{"formula": "a-SiO2 (4.1 OH/nm²)", "case": "tricarbonyl(trimethylenemethane)ruthenium adsorbed on a full inhibitor layer of methanesulfonic acid (bound by MeSO3H + OH* → CH3SO3* + H2O; 3.4 per nm²), less one molecule per cell,, cell footprint 1.45 nm²", "xc": "transition-state theory on r2SCAN+rVV10", "remark": "not checked against measurements; one patch of a glass that a learned potential made; the slab has a lower form; with estimated vibrations", "Arrhenius activation energy of molecular desorption at 250 °C [eV]": 0.72, "log10(A_des / s⁻¹) for molecular desorption at 250 °C": 17.6, "log10 of the molecular desorption rate constant in s⁻¹ at 150 °C": 8.9, "log10 of the molecular desorption rate constant in s⁻¹ at 250 °C": 10.6, "log10 of the molecular desorption rate constant in s⁻¹ at 350 °C": 11.7}